DFT results

formula	symmetry	system	method	remark	result
clean W(110)	-	N atom (bonded to C and N, and to 2 W of the surface) of intact adsorbed benzotriazole, adsorbed at a surface density of 0.88 × 10¹⁴ per cm²	PBEsol ΔSCF on r2SCAN+rVV10 geometries	not checked against measurements	core-level N 1s binding-energy shift (relative to N bonded to N and C in gaseous benzotriazole, after adding the adsorbate-free surface's work function) -0.55 eV
wurtzite aluminum nitride	P63mc	substitutional O on the N site paired with substitutional Zr on the Al site, charge -2, atom: Zr with 1 O at 2.10 Å and 4 N at 2.14 to 2.94 Å, part of the defect	HSE06 ΔSCF on r2SCAN geometries	such values missed their lab check, which had only other elements	Zr 3d core-level binding energy shift relative to substitutional Zr on the Al site in charge state +1 -3.53 eV
Ge_2O≡Ge dangling bond near the Ge(001)/SiO2 interface	-	0.6 Å into the Ge from interface 1, total charge 0, reaction: Ge• + H2 → Ge-H + H	HISS	one path at one site in one model; not checked against measurements	ΔE(∞), reactants and products each at infinite separation 1.28 eV
α-AlF3(01-12) (CN = 5 site)	-	ligand transfer F* + SiCl3(CH3) → Cl* + SiFCl2(CH3), which hands Cl to a top Al atom (originally bonded to 5 F), simulation cell with a 1.92 nm² cross-section parallel to the surface	HSE06-D3(BJ)//r2SCAN+rVV10	not checked against measurements	ΔE_ads before reaction (negative if bound) -0.80 eV; ΔE from separated reactants to adsorbed products, prior to desorption -0.64 eV
ordered Mg0.125Zn0.875Se	F-43m	substitutional Pb on the Mg site, atomically ordered alloy, each species in equilibrium with its pure elemental phase	rev-vdW-DF2 with HSE06 band edges	not checked against measurements	E_form (EF at midgap) 3.08 eV; favoured charge state with the Fermi energy at the middle of the band gap 0.00 e
near-interface As vacancy at Al2O3 on As-terminated In0.5Ga0.5As(001)	-	site 3.8 Å inside In0.5Ga0.5As from interface 1, where the upper (001) face of In0.5Ga0.5As, terminated by As, meets Al2O3, with 2 Ga and 2 In nearest neighbours	hybrid DFT (HSE06)	one site in one model; includes a wider rearrangement of the stack; not converged with the cell's size; this method missed its lab check	defect effective U parameter centered on charge state 0 -0.22 eV; defect effective U parameter centered on charge state -1 0.41 eV
amorphous indium gallium zinc oxide with an atomic ratio of In:Ga:Zn = 3:1:2	-	O atom (bonded to 2 In and 2 Zn; 2.67 Å from the defect) at an O vacancy (charge 0; the missing O was bonded to 3 In and 1 Ga; nearest metals In at 1.9 Å, In at 2.1 Å, In at 2.3 Å, Ga at 2.9 Å and Zn at 3.3 Å)	DFT (r2SCAN)	such values missed their lab check; a learned potential made the glass	NQCC C_Q for ¹⁷O 2.24 MHz; quadrupolar asymmetry 0.60
B atom inserted into amorphous Ta75Si25	-	initially placed in the largest voids and relaxed, averaged over sites	DFT (r2SCAN)	this method missed its lab check; a learned potential made the glass; single hops understate the barrier to diffusion	lowest barrier for a single hop 1.44 eV; solution energy at the saddle point of the lowest-barrier hop, relative to bulk B 0.74 eV